DFT results

PET-MAD-S 1.6 (machine-learned potential) predicts that the point defect Ge_B (site 3 of 5) in GaB5P6 (space group P1) (1 out of 10) has an energy of substitution of 1.34 eV.

BEEF-vdW gives In substituting for Al in Rh2PtAl (space group I-4m2) (1 in 8) (remark: doubtful: it includes the strain energy of another functional's geometry) an energy of substitution of 1.33 eV.

PBEsol gives Mo substituting for W in HfWTi2O8 (space group P-4m2) (1 in 4) (remark: doubtful) an energy of substitution of -0.27 eV.

PBEsol predicts that As substituting for S (site 4 of 4) in CdZn5S4Te2 (space group P3m1) (1 in 16) has an energy of substitution of 2.10 eV.

MACE-MPA-0 (machine-learned potential) predicts that the point defect Cd_Ca in CaFeCoC2 (space group I-4m2) (1 out of 5) has an energy of substitution of 2.48 eV.

HSE06 predicts that the point defect Ag_Ti in Ti2MoSb (space group P4/mmm) (1 out of 16) has an energy of substitution of 2.23 eV.

vdW-DF-C09 predicts that the point defect In_Mo (site 4 of 4) in Mo2S3Te (space group Pmm2) (1 out of 8) (remark: doubtful: it includes the strain energy of another functional's geometry) has an energy of substitution of 4.74 eV.

LDA gives the point defect As_C (4-fold site) in GeSi3C3Sn (space group Amm2) (1 out of 12) (remark: doubtful: it includes the strain energy of another functional's geometry) an energy of substitution of 1.18 eV.

LDA gives Nb substituting for Si (site 1 of 2) in SiO2 (space group C2/c) (1 in 18) (remark: doubtful: it includes the strain energy of another functional's geometry) an energy of substitution of 3.00 eV.

r2SCAN predicts that the point defect Hg_Al in Nb4AlC2P (space group P-6m2) (1 out of 4) has an energy of substitution of 0.73 eV.

r2SCAN predicts that the point defect Se_Te (next to 3 Ca and 3 Sr) in SrCa2Te3 (space group P-3m1) (1 out of 12) has an energy of substitution of -0.58 eV.

r2SCAN gives the point defect Tl_In in weberite-type MgAg2InF7 (1 out of 4) an energy of substitution of 3.31 eV.

optB88-vdW predicts that Zr substituting for Hf (9-fold site) in Hf2MoPtSi2 (space group Pmn21) (1 in 8) (remark: doubtful: it includes the strain energy of another functional's geometry) has an energy of substitution of -0.05 eV.

BEEF-vdW predicts that the point defect Au_Zn in MgHg2ZnS4 (space group R3m) (1 out of 4) (remark: doubtful: it includes the strain energy of another functional's geometry) has an energy of substitution of 2.50 eV.

WC predicts that Ga substituting for In in Mg3RhIn3 (space group P63/mmc) (1 in 12) (remark: doubtful: it includes the strain energy of another functional's geometry) has an energy of substitution of 0.05 eV.

rev-vdW-DF2 predicts that the point defect Co_Ge in GST124 (GeSb2Te4) (space group R3m) (1 out of 4) has an energy of substitution of 1.24 eV.

PBEsol gives the point defect Au_Cd in orthorhombic cadmium diphosphide (1 out of 8) an energy of substitution of 0.71 eV.

r2SCAN gives the point defect S_O (site 3 of 4) in β-gadolinium molybdate (space group P-42_1m) (1 out of 24) (remark: doubtful: it includes the strain energy of another functional's geometry) an energy of substitution of 2.83 eV.

MS0 gives the point defect Pt_Ni in CuAl2-type Ta2Ni (space group I4/mcm) (1 out of 8) (remark: doubtful: it includes the strain energy of another functional's geometry) an energy of substitution of -0.87 eV.

HSE06 gives Pt substituting for Ti in Ti2Ag (space group I4/mmm) (1 in 18) an energy of substitution of -0.65 eV.

PBEsol predicts that the point defect Bi_Sb in Sc4Ge2Sb (space group I-42d) (1 out of 4) has an energy of substitution of 0.67 eV.

r2SCAN gives Sr substituting for Mg (2-fold site) in MgB7 (space group C2/m) (1 in 8) an energy of substitution of -0.97 eV.

PET-MAD-S 1.6 (machine-learned potential) predicts that Ge substituting for P (site 3 of 6) in In5Al2NP6 (space group P1) (1 in 12) has an energy of substitution of 2.09 eV.

GAM predicts that the point defect Ba_La in La2Ir3CoSi4 (space group P-4m2) (1 out of 6) has an energy of substitution of 2.53 eV.

optB88-vdW predicts that the point defect Ag_Pd in Mg5PdZn2 (space group Fmmm) (1 out of 4) (remark: doubtful: it includes the strain energy of another functional's geometry) has an energy of substitution of 1.06 eV.

PBEsol predicts that Mn substituting for Ta in TaSi2 (space group P3212) (1 in 9) has an energy of substitution of 1.13 eV.

HSE06 gives Pt substituting for Pd (13-fold site) in La2Rh2Pd4B (space group P4/mmm) (1 in 16) an energy of substitution of -0.13 eV.

optB88-vdW gives the point defect Al_Sn in Pb4SnS4Se (space group C2) (1 out of 5) (remark: doubtful: the cells may differ in a second way, such as a distortion that only some of them made, so their differences needn't come from the stated change) an energy of substitution of -0.55 eV.

HSE06 gives the point defect N_O (site 4 of 4) in HfSn3O8 (space group P2) (1 out of 16) an energy of substitution of 4.63 eV.

r2SCAN predicts that the point defect Fe_Zr in CdI2-type zirconium ditelluride (1 out of 9) (remark: doubtful: it includes the strain energy of another functional's geometry) has an energy of substitution of 3.74 eV.

r2SCAN gives the point defect La_Ba in BaAgBi (space group P6_3/mmc) (1 out of 8) an energy of substitution of 0.67 eV.

PBEsol predicts that the point defect As_Te (site 1 of 3) in Sc4STe5 (space group P-1) (1 out of 15) has an energy of substitution of 0.74 eV.